Calculated properties

We ran HISS on a (V_S + 2H) defect near the interface of amorphous HfO2 with a MoS2 monolayer (at a depth of 1.5 Å in single-layer MoS2 from interface 1) (remark: one site in one model; the passivant doesn't stay bonded at the defect; a broken-symmetry spin state; its depth differs with its charge; the same calculation in HSE06 missed its lab check) and found that its transition level above valence band of monolayer MoS2 (+1/0) is 1.91 eV. When an ordered monolayer of the thiol C7H8S (R-SH → RS* + H*, R = benzyl, H* on a surface anion) on unpassivated (110) face of rutile-structured TiO2 (surface density 2.61 molecules per nm², 1 in each cell) is calculated with rev-vdW-DF2 (remark: not checked against measurements; sensitive to the slab's thickness), the reaction energy per molecule (from the uncoated surface and the gas, negative if favourable) is -1.14 eV and the reaction energy per area (from the uncoated surface and the gas, negative if favourable) is -3.0 eV/nm².